{"formula": "intermetallic NiRuZnGa", "sg": "Pmmm", "xc": "DFT (r2SCAN)", "avg. Im ε_inter for λ from 800 to 2500 nm": 23}
{"formula": "intermetallic Sc2NiSn2", "sg": "C2/m", "xc": "DFT (r2SCAN)", "avg. Im ε_inter for λ from 800 to 2500 nm": 27}
{"formula": "LaAgSi", "sg": "Immm", "xc": "DFT (r2SCAN)", "avg. Im ε_inter for λ from 800 to 2500 nm": 28}
{"formula": "Ti4SiB", "sg": "P4/mcc", "xc": "DFT (r2SCAN)", "avg. Im ε_inter for λ from 800 to 2500 nm": 31}
{"formula": "Zr2Si2SeS", "sg": "P4mm", "xc": "DFT (r2SCAN)", "avg. Im ε_inter for λ from 800 to 2500 nm": 18}
{"formula": "intermetallic ZrPd6Ag", "sg": "P4/mmm", "xc": "DFT (r2SCAN)", "avg. Im ε_inter for λ from 800 to 2500 nm": 23}
{"formula": "La6AgIn5", "sg": "Cmmm", "xc": "DFT (r2SCAN)", "avg. Im ε_inter for λ from 800 to 2500 nm": 35}
{"formula": "SnSbP", "sg": "Cm", "xc": "r²SCAN+rVV10", "avg. Im ε_inter for λ from 800 to 2500 nm": 35}
{"formula": "Sr3Pd2Sb3", "sg": "Cmcm", "xc": "r²SCAN+rVV10", "avg. Im ε_inter for λ from 800 to 2500 nm": 11}
{"formula": "Nb2Si", "sg": "I4/mcm", "xc": "DFT (r2SCAN)", "avg. Im ε_inter for λ from 800 to 2500 nm": 38}
{"formula": "strontium iridium silicide (SrIr2Si2)", "sg": "Fddd", "xc": "DFT (r2SCAN)", "avg. Im ε_inter for λ from 800 to 2500 nm": 23}
{"formula": "intermetallic Sc3Ni4Sn2", "sg": "P-3m1", "xc": "DFT (r2SCAN)", "avg. Im ε_inter for λ from 800 to 2500 nm": 32}
{"formula": "La2YNi2B2N3", "sg": "I4/mmm", "xc": "DFT (r2SCAN)", "avg. Im ε_inter for λ from 800 to 2500 nm": 9.7}
{"formula": "intermetallic Sc4Ru5Sn", "sg": "P4/mmm", "xc": "DFT (r2SCAN)", "avg. Im ε_inter for λ from 800 to 2500 nm": 18}
{"formula": "palladium germanide (Pd5Ge)", "sg": "Cmmm", "xc": "DFT (r2SCAN)", "avg. Im ε_inter for λ from 800 to 2500 nm": 54}
{"formula": "intermetallic TaFeNiRu", "sg": "Pmmm", "xc": "DFT (r2SCAN)", "avg. Im ε_inter for λ from 800 to 2500 nm": 30}